W3MoSi8 (tungsten molybdenum silicide) (No. 123), neutral Si vacancy defect (site 3 of 4), 48-atom supercell, referenced to the pure elements | rev-vdW-DF2 (remark: doubtful: it includes the strain energy of another functional's geometry) | defect formation enthalpy ΔH_f: 2.19 eV